When Ga2ScAlSe6 [R3] is calculated with PBE, the mass per unit volume is 5.030 g/cm3, the mean NN distance is 2.565 angstrom, the lattice parameter along the a axis is 6.613 angstrom, the lattice parameter c is 17.92 angstrom, the average nearest-neighbor distance around Al (CN = 6) is 2.575 angstrom and the average nearest-neighbor distance around Sc (CN = 6) is 2.698 angstrom.
When HfMo2TiO8 [P2/m] is calculated with PBEsol, the mass per unit volume is 6.669 g/cm3, the mean NN distance is 1.995 angstrom, the lattice parameter along the a axis is 4.672 angstrom, the b is 3.121 angstrom, the lattice parameter c is 9.327 angstrom and the lattice angle β of the conventional cell is 90.23 deg.
We ran PBE+D3(BJ) on Hf3ZrSe8 [P-3m1] and found that its mass per unit volume is 7.177 g/cm3, its mean NN distance is 2.668 angstrom, its lattice parameter along the a axis is 7.444 angstrom, its lattice parameter c is 6.068 angstrom, its average nearest-neighbor distance around Hf (CN = 6) is 2.667 angstrom and its average nearest-neighbor distance around Zr (CN = 6) is 2.685 angstrom.
We ran PBE on GaAl5P6 [Pmm2] and found that its mass per unit volume is 2.590 g/cm3, its mean NN distance is 2.383 angstrom, its lattice parameter along the a axis is 3.895 angstrom, its b is 11.69 angstrom, its lattice parameter c is 5.501 angstrom and its average nearest-neighbor distance around P (CN = 4) is 2.384 angstrom.
When Ba2TiSnO6 [Fm-3m] is calculated with PBEsol, the mass per unit volume is 6.728 g/cm3, the mean NN distance is 2.160 angstrom, the lattice parameter along the a axis is 8.095 angstrom and the average nearest-neighbor distance around Ba (CN = 12) is 2.862 angstrom.
When MgCd4O5 [Cm] is calculated with PBEsol, the mass per unit volume is 6.013 g/cm3, the mean NN distance is 2.105 angstrom, the lattice parameter along the a axis is 11.66 angstrom, the b is 3.491 angstrom, the lattice parameter c is 8.629 angstrom and the lattice angle β of the conventional cell is 119.4 deg.
When Pt4Al2P3I3 [P3m1] is calculated with PBEsol, the mass per unit volume is 8.836 g/cm3, the mean NN distance is 2.465 angstrom, the lattice parameter along the a axis is 7.235 angstrom and the average nearest-neighbor distance around Al (CN = 3) is 2.559 angstrom.
We ran PBEsol on Cs4F2ICl [P4/m] and found that its mass per unit volume is 4.349 g/cm3, its mean NN distance is 3.050 angstrom, its lattice parameter along the a axis is 8.322 angstrom, its lattice parameter c is 4.035 angstrom, its average nearest-neighbor distance around I (CN = 14) is 3.949 angstrom and its average nearest-neighbor distance around Cl (CN = 14) is 3.805 angstrom.
We ran PBEsol on In3AlGaAs5 [Cm] and found that its mass per unit volume is 5.240 g/cm3, its mean NN distance is 2.509 angstrom, its lattice parameter along the a axis is 21.71 angstrom, its b is 4.182 angstrom, its lattice parameter c is 5.919 angstrom and its lattice angle β of the conventional cell is 105.8 deg.
We ran PBEsol on PbZrSn2O8 [Cmm2] and found that its mass per unit volume is 7.156 g/cm3, its mean NN distance is 2.083 angstrom, its lattice parameter along the a axis is 6.846 angstrom, its b is 6.865 angstrom, its lattice parameter c is 6.555 angstrom and its average nearest-neighbor distance around Sn (CN = 6) is 2.079 angstrom.
When In2Ga4AsP5 [Cm] is calculated with r2SCAN, the mass per unit volume is 4.566 g/cm3, the mean NN distance is 2.394 angstrom, the lattice parameter along the a axis is 20.66 angstrom, the b is 3.980 angstrom, the lattice parameter c is 6.917 angstrom and the lattice angle β of the conventional cell is 109.2 deg.
When MgZn3Sn2Si2N8 [C2] is calculated with PBE, the mass per unit volume is 5.322 g/cm3, the mean NN distance is 1.885 angstrom, the lattice parameter along the a axis is 6.602 angstrom, the b is 8.964 angstrom, the lattice parameter c is 6.602 angstrom and the lattice angle β of the conventional cell is 90.00 deg.
We ran PBE on In4Ga2Al2Sb3As5 [Cm] and found that its mass per unit volume is 4.991 g/cm3, its mean NN distance is 2.583 angstrom, its lattice parameter along the a axis is 28.49 angstrom, its b is 4.342 angstrom, its lattice parameter c is 7.522 angstrom and its lattice angle β of the conventional cell is 95.11 deg.
When Bi8O8TeSe3 [C2/m] is calculated with PBEsol, the mass per unit volume is 9.637 g/cm3, the mean NN distance is 2.506 angstrom, the lattice parameter along the a axis is 11.03 angstrom, the b is 11.03 angstrom, the lattice parameter c is 6.720 angstrom and the lattice angle β of the conventional cell is 114.1 deg.
When ordered InAs0.25P0.75 [P-43m] is calculated with PBE, the mass per unit volume is 4.787 g/cm3, the mean NN distance is 2.597 angstrom, the lattice parameter along the a axis is 6.014 angstrom and the average nearest-neighbor distance around P (CN = 4) is 2.590 angstrom.
We ran PBE on In2GaAl3P6 [Cm] and found that its mass per unit volume is 3.472 g/cm3, its mean NN distance is 2.408 angstrom, its lattice parameter along the a axis is 6.922 angstrom, its b is 11.99 angstrom, its lattice parameter c is 6.917 angstrom and its lattice angle β of the conventional cell is 109.5 deg.
We ran PBE on KRbAl2Ge2O8 [P3] and found that its mass per unit volume is 3.283 g/cm3, its mean NN distance is 1.943 angstrom, its lattice parameter along the a axis is 5.367 angstrom, its lattice parameter c is 9.160 angstrom, its average nearest-neighbor distance around Rb (CN = 9) is 3.077 angstrom and its average nearest-neighbor distance around K (CN = 9) is 3.066 angstrom.
We ran PBE on Ba2Ca2Li3MgZn4 [Pm] and found that its mass per unit volume is 3.562 g/cm3, its mean NN distance is 3.032 angstrom, its lattice parameter along the a axis is 6.056 angstrom, its b is 9.561 angstrom, its lattice parameter c is 6.092 angstrom and its lattice angle β of the conventional cell is 119.1 deg.
We ran PBEsol on AlGa3P3As [Amm2] and found that its mass per unit volume is 4.032 g/cm3, its mean NN distance is 2.367 angstrom, its lattice parameter along the a axis is 3.890 angstrom, its b is 7.781 angstrom, its lattice parameter c is 11.00 angstrom and its average nearest-neighbor distance around Ga (CN = 4) is 2.382 angstrom.
When CsRbKCrF6 [F-43m] is calculated with PBEsol, the mass per unit volume is 4.032 g/cm3, the mean NN distance is 2.222 angstrom, the lattice parameter along the a axis is 8.869 angstrom, the average nearest-neighbor distance around Cs (CN = 12) is 3.150 angstrom and the average nearest-neighbor distance around Rb (CN = 12) is 3.150 angstrom.
We ran PBE+D3(BJ) on ordered HfTe0.5Se1.5 [P3m1] and found that its mass per unit volume is 7.908 g/cm3, its mean NN distance is 2.698 angstrom, its lattice parameter along the a axis is 3.742 angstrom, its lattice parameter c is 12.49 angstrom, its average nearest-neighbor distance around Se (CN = 3) is 2.664 angstrom and its average nearest-neighbor distance around Te (CN = 3) is 2.878 angstrom.
When Zr3N4 [I-43d] is calculated with PBEsol, the mass per unit volume is 5.022 g/cm3, the mean NN distance is 2.063 angstrom, the lattice parameter along the a axis is 7.583 angstrom and the average nearest-neighbor distance around Zr (CN = 4) is 2.063 angstrom. In the lab, Zr3N4 (phase not stated) shows a density of 5.9 g/cm³.
We ran LDA on PdIr3Si8 [Cmmm] and found that its mass per unit volume is 8.323 g/cm3, its mean NN distance is 2.440 angstrom, its lattice parameter along the a axis is 8.014 angstrom, its b is 11.32 angstrom, its lattice parameter c is 3.994 angstrom and its average nearest-neighbor distance around Ir (CN = 8) is 2.443 angstrom.
When ordered Si0.125Ge0.875 [R3] is calculated with r2SCAN, the mass per unit volume is 5.449 g/cm3, the mean NN distance is 2.447 angstrom, the lattice parameter along the a axis is 9.807 angstrom, the lattice parameter c is 5.889 angstrom, the average nearest-neighbor distance around Ge (CN = 4) is 2.479 angstrom and the average nearest-neighbor distance around Si (CN = 4) is 2.443 angstrom.